Compound	Symmetry	System	Method	Remark	Result
LaF3 in its bulk form	P-3c1	etch reaction LaF3(s) + CH3CN(g) → LaF3(CH3CN)(g)	r2SCAN+rVV10	-	overall ΔE per removed atom 3.68 eV
β-silicon nitride	-	O–Si defect pair (O_N–Si_N), C1 geometry, q = -2	PBEsol at r2SCAN's lattice	-	average O–Si bond length over 2 bonds to the defect O 1.655 Å
clean Rh(111) surface	-	Cl atom (in ClIn; bonded to In) of reacted InCl3 (split into ClIn (on Rh) and 2 × Cl (on Rh)), adsorbate coverage of 1.01 per nm²	PBEsol ΔSCF on r2SCAN+rVV10 geometries	not checked against measurements; other products may be lower; a charge-transfer final state, so the main line may lie higher	Cl 2p3/2 core-electron binding energy shift (ΔCEBE) relative to Cl bound to In in an isolated InCl3 molecule once the adsorbate-free substrate's work function is added -2.67 eV
surface reaction CH3CH_ads → CH3_ads + CH_ads at the Al/Co-terminated (110) surface of CoAl	-	-	harmonic transition-state theory on rev-vdW-DF2	this method missed its lab check on barriers	log10 of the forward rate coefficient in s⁻¹ at 200 °C -0.1; log10 of the forward rate coefficient in s⁻¹ at 300 °C 2.1; log10 of the forward rate coefficient in s⁻¹ at 400 °C 3.7; log10 of the reverse rate coefficient in s⁻¹ per surface site at 300 °C, for unit coverages of the reacting species 0.5